Calculated properties

formula  system  functional  remark  initial-state O 1s core-level binding energy shift relative to the O average in the defect-free film [eV]  O 1s binding energy shift without final-state effects, relative to the same atom in the absence of the defect [eV]
amorphous InGaO_x (In/Ga = 1/5)  O atom (bonded to 3 Ga; 3.23 Å from the defect) at an O vacancy (charge +2; the missing O was bonded to 1 In and 2 Ga; nearest metals Ga at 2.2 Å, In at 2.3 Å, Ga at 2.7 Å, Ga at 2.9 Å and Ga at 3.3 Å)  r²SCAN  not checked against measurements; a learned potential made the glass; without the cell's charged background, about 0.2 eV higher per unit of positive charge; with the core hole its sign may differ  0.44  0.47
amorphous InGaZnO4 with a low mass density of 5.53 g cm⁻³  O atom (bonded to 1 Ga and 3 Zn; 3.34 Å from the defect) at an O vacancy with one H 3.2 Å away (charge -1; as H on metal; the missing O was bonded to 3 In and 1 Ga; the metals nearest to the vacant site are Zn at 1.4 Å, In at 1.8 Å, In at 2.3 Å, Ga at 3.0 Å and Ga at 3.5 Å)  r²SCAN  not checked against measurements; a learned potential made the glass; metals trap two of the electrons, and in HSE06 such forms are almost never as stable as charge +1; includes a lasting rearrangement of the glass; without the cell's charged background, about 0.2 eV higher per unit of positive charge; with the core hole its sign may differ  0.43  -0.18
amorphous Ga2O3  O atom (bonded to 3 Ga; 2.66 Å from the defect) at interstitial H (charge -1; as H on metal; nearest metals Ga at 1.5 Å, Ga at 2.6 Å, Ga at 2.6 Å, Ga at 2.7 Å and Ga at 3.4 Å)  r²SCAN  not checked against measurements; a learned potential made the glass; usually not the lowest form at this charge; without the cell's charged background, about 0.2 eV higher per unit of positive charge; with the core hole its sign may differ  -0.28  -0.35
amorphous GaZnO_x (Ga/Zn = 5/1)  O atom (bonded to 4 Ga; 3.27 Å from the defect) at an O vacancy (charge 0; the missing O was bonded to 3 Ga; nearest metals Ga at 1.6 Å, Ga at 1.7 Å, Ga at 2.3 Å, Ga at 3.2 Å and Ga at 3.3 Å)  r²SCAN  not checked against measurements; a learned potential made the glass; includes a lasting rearrangement of the glass; with the core hole its sign may differ  -0.07  0.06
amorphous InZnO_x (In/Zn = 2/1)  O atom (bonded to 4 In; 3.72 Å from the defect) at an O vacancy (charge +2; the missing O was bonded to 3 In and 1 Zn; nearest metals Zn at 2.0 Å, In at 2.4 Å, In at 2.5 Å, In at 2.6 Å and In at 3.3 Å)  r²SCAN  not checked against measurements; a learned potential made the glass; without the cell's charged background, about 0.2 eV higher per unit of positive charge; with the core hole its sign may differ  0.19  0.06
amorphous multicomponent oxide with In, Ga and Zn cations in a mole ratio of 1:3:2  O atom (bonded to 2 Ga and 2 Zn; 3.11 Å from the defect) at an O vacancy (charge 0; the missing O was bonded to 2 Ga and 1 Zn; nearest metals Ga at 1.5 Å, Ga at 1.6 Å, Zn at 1.9 Å, Ga at 3.5 Å and Zn at 3.5 Å)  r²SCAN  not checked against measurements; a learned potential made the glass; with the core hole its sign may differ  0.37  -0.09
amorphous InZnO_x (In/Zn = 5/1)  O atom (bonded to 4 In; 3.90 Å from the defect) at interstitial H (charge +1; as a hydroxyl; nearest metals In at 2.7 Å, Zn at 2.7 Å, In at 2.8 Å, In at 2.9 Å and In at 3.2 Å)  r²SCAN  not checked against measurements; a learned potential made the glass; includes a lasting rearrangement of the glass; without the cell's charged background, about 0.2 eV higher per unit of positive charge; with the core hole its sign may differ  0.46  0.40
amorphous multicomponent oxide with In, Ga and Zn cations in a mole ratio of 3:2:1  O atom (bonded to 2 In and 1 Zn; 3.59 Å from the defect) at an O vacancy (charge 0; the missing O was bonded to 1 In, 2 Ga and 1 Zn; nearest metals In at 1.6 Å, Ga at 1.6 Å, Ga at 2.7 Å, Zn at 3.1 Å and Ga at 3.2 Å)  r²SCAN  not checked against measurements; a learned potential made the glass; the structure isn't a minimum in HSE06; with the core hole its sign may differ  -0.17  0.04
amorphous InGaO_x (In/Ga = 1/2)  O atom (bonded to 3 In and 1 Ga; 2.58 Å from the defect) at an O vacancy (charge 0; the missing O was bonded to 1 In and 2 Ga; nearest metals Ga at 1.5 Å, In at 1.9 Å, Ga at 2.4 Å, In at 3.2 Å and Ga at 3.6 Å)  r²SCAN  not checked against measurements; a learned potential made the glass; with the core hole its sign may differ  0.09  0.06
amorphous multicomponent oxide with In, Ga and Zn cations in a mole ratio of 1:4:1  O atom (bonded to 1 In and 2 Ga; to 2 In and 2 Ga without the defect; 2.57 Å from the defect) at an O vacancy with one H 2.5 Å away (charge +1; as H on metal; the missing O was bonded to 3 Ga; the metals nearest to the vacant site are Ga at 1.8 Å, Ga at 2.2 Å, Ga at 2.3 Å, Zn at 2.8 Å and Ga at 3.1 Å)  r²SCAN  not checked against measurements; a learned potential made the glass; without the cell's charged background, about 0.2 eV higher per unit of positive charge; with the core hole its sign may differ  0.57  0.11
amorphous multicomponent oxide with In, Ga and Zn cations in a mole ratio of 2:3:1  O atom (bonded to 3 In and 1 Ga; 3.87 Å from the defect) at interstitial H (charge +1; as a hydroxyl; nearest metals Ga at 2.5 Å, In at 2.6 Å, In at 2.6 Å, In at 2.8 Å and Zn at 3.2 Å)  r²SCAN  not checked against measurements; a learned potential made the glass; includes a lasting rearrangement of the glass; without the cell's charged background, about 0.2 eV higher per unit of positive charge; with the core hole its sign may differ  0.01  0.15
amorphous GaZnO_x (Ga/Zn = 1/1)  O atom (bonded to 1 Ga and 2 Zn; 3.15 Å from the defect) at an O vacancy holding one H (charge -1; as H on metal; the missing O was bonded to 1 Ga and 3 Zn; nearest metals Zn at 1.7 Å, Zn at 1.9 Å, Ga at 2.2 Å, Zn at 2.6 Å and Ga at 3.2 Å)  r²SCAN  not checked against measurements; a learned potential made the glass; metals trap two of the electrons; without the cell's charged background, about 0.2 eV higher per unit of positive charge; with the core hole its sign may differ  -0.51  -0.30
amorphous In-Ga oxide (In:Ga = 3:1)  O atom (bonded to 3 In and 1 Ga; to 2 In and 1 Ga without the defect; 3.21 Å from the defect) at an O vacancy with one H 3.7 Å away (charge -1; as H on metal; the missing O was bonded to 2 In and 1 Ga; the metals nearest to the vacant site are In at 2.0 Å, In at 2.0 Å, In at 3.4 Å, In at 3.4 Å and In at 3.5 Å)  r²SCAN  not checked against measurements; a learned potential made the glass; metals trap two of the electrons, and in HSE06 such forms are almost never as stable as charge +1; without the cell's charged background, about 0.2 eV higher per unit of positive charge; with the core hole its sign may differ  0.16  0.13
amorphous GaZnO_x (Ga/Zn = 1/2)  O atom (of a hydroxyl; neighbours Ga at 1.87 Å (which has 4 O), Zn at 2.08 Å (4 O), Zn at 2.20 Å (4 O); H at 0.974 Å; 0.97 Å from the defect) at interstitial H (charge +1; as a hydroxyl; nearest metals Zn at 2.5 Å, Ga at 2.5 Å, Zn at 2.6 Å, Zn at 2.9 Å and Zn at 3.1 Å)  r²SCAN  not checked against measurements; a learned potential made the glass; without the cell's charged background, about 0.2 eV higher per unit of positive charge; with the core hole its sign may differ  1.13  2.06
amorphous multicomponent oxide with In, Ga and Zn cations in a mole ratio of 2:1:1  O atom (bonded to 3 In and 1 Ga; 2.48 Å from the defect) at an O vacancy with one H 3.4 Å away (charge -1; as H on metal; the missing O was bonded to 3 In and 1 Zn; the metals nearest to the vacant site are Ga at 1.6 Å, In at 1.7 Å, In at 2.4 Å, Zn at 3.0 Å and In at 3.6 Å)  r²SCAN  not checked against measurements; a learned potential made the glass; metals trap two of the electrons, and in HSE06 such forms are almost never as stable as charge +1; without the cell's charged background, about 0.2 eV higher per unit of positive charge; with the core hole its sign may differ  0.17  0.35
amorphous multicomponent oxide with In, Ga and Zn cations in a mole ratio of 5:1:6  O atom (neighbours In at 2.03 Å (which has 5 O), In at 2.08 Å (3 O), In at 2.09 Å (5 O); 2.55 Å from the defect) at an O vacancy (charge 0; the missing O was bonded to 3 In; nearest metals In at 1.5 Å, In at 2.2 Å, In at 2.6 Å, In at 3.5 Å and Zn at 3.5 Å)  r²SCAN  not checked against measurements; a learned potential made the glass; includes a lasting rearrangement of the glass; with the core hole its sign may differ  -0.18  0.50
amorphous In-Ga oxide (In:Ga = 2:1)  O atom (bonded to 1 In and 2 Ga; 3.73 Å from the defect) at interstitial H (charge +1; as a hydroxyl; nearest metals In at 2.3 Å, In at 2.6 Å, In at 2.7 Å, In at 2.7 Å and Ga at 3.0 Å)  r²SCAN  not checked against measurements; a learned potential made the glass; without the cell's charged background, about 0.2 eV higher per unit of positive charge; with the core hole its sign may differ  -0.03  0.07